Computed values

monoclinic ordered SnS0.5Se1.5 in Cm, no. 8 / HSE06@PBE / theoretical band-gap energy: 1.42 eV
monoclinic Ti2N2O(010) surface in Cc, no. 9, 7.7 Å thick film / PBEsol / theoretical band-gap energy: 1.72 eV